Computed values

Within PBEsol, the neutral point defect V_Ti (site 1 of 2) in orthorhombic Ti3CN2 in Immm (30-atom cell) is found to have a mean outward relaxation of the nearest neighbours around the defect of 0.069 Å and a maximum displacement of a host atom from its unrelaxed position of 0.084 Å. A two-dimensional crystal of β-gallium(II) sulfide in P63/mmc (2 layers) was studied in PBEsol+D3 (remark: doubtful), where its reciprocal of the direction-averaged inverse hole effective mass equals 4.375 m₀. Within r²SCAN, cubic SnPb3S4 in Pm-3m is found to have a ρ of 6.880 g/cc, a mean nearest-neighbour (NN) spacing of 2.970 Å, a lattice constant a of 5.941 Å, a mean interatomic distance between lead and its 6 nearest neighbouring atoms of 2.970 Å and a mean interatomic distance between tin and its 6 nearest neighbouring atoms of 2.970 Å. The (11-20) surface of GaAl3PAs3 in R3m (8.0 Å film) was studied in PBE+D3(BJ) (remark: doubtful: it includes the strain energy of another functional's geometry), where its surface energy per unit area equals 0.98 J/m². A two-dimensional crystal of hexagonal ordered In0.5Ga0.5Te in P63mc (3 layers) was studied in PBE+D4, where its calculated energy band gap equals 0.51 eV. Within r²SCAN, Te substituting for Sb in GaAlSbAs in R3m (1 in 7) is found to have a substitution energy E_sub of 0.55 eV. Within PET-OMAD-S (machine-learned potential), Sc4InAl2N7 in Cm is found to have a formation energy of -1.49 eV per atom. The (010) surface of TiSiN2O in Cc (8.7 Å film) was studied in HSE06, where its calculated energy band gap equals 2.95 eV. The (10-10) surface of wurtzite MgS in P63mc (3.5 Å film) was studied in r²SCAN, where its E_vac − E_VBM equals 6.62 eV. Within optB86b-vdW, the (001) surface of Sr2CuO3 in Immm (12.5 Å film) (remark: doubtful: it includes the strain energy of another functional's geometry) is found to have a surface energy per unit area of 0.80 J/m². Within PBEsol, the (100) orthorhombic W2CoPtP2 surface in Pmn21 (7.9 Å film) is found to have an electron work function of 5.12 eV. A two-dimensional crystal of monoclinic SnPt2SSe5 in Cm (1 layer) was studied in PBE+D3(BJ), where its formation energy equals -0.28 eV per atom. the (0001) beta-silicon nitride surface (4.4 Å film) was studied in LDA, where its calculated direct gap Eg,dir equals 1.286 eV. In experiments on bulk Si3N4 (c (cubic), Fd-3m), the band gap is 4.8 eV. The point defect Si_Sb in rhombohedral antimony triiodide in R-3 (under -0.5% of biaxial strain in the (0001) plane, 1 in 8) was studied in PBE+D3(BJ), where its net magnetic moment of the simulation cell (spin only) equals 1 μ_B and its maximum local spin moment equals 0.232 μ_B. the (010) orthorhombic SnSi2Ge3 surface in Imm2 (12.1 Å film, hydrogen-capped) was studied in PBE0@PBE, where its E_vac − E_VBM equals 4.82 eV. Within PBE+D3(BJ), the point defect Ti_Zr in hexagonal zirconium tribromide in P63/mcm (1 in 6) is found to have a net magnetic moment of the simulation cell (spin only) of 0.782 μ_B and a maximum local spin moment of 0.619 μ_B.